DFT results

monoclinic S4ScTa in #10 by r2SCAN+D3(BJ) → volume 21 Å³ per atom
cubic HgTe in #216, Bi replacing Hg (Bi_{Hg}), 1-in-16 replacement by r2SCAN → lattice constant a 6.629 Å, mean distance from the doped site to its 4 nearest neighbours 3.045 Å, change in volume per atom 2.293 %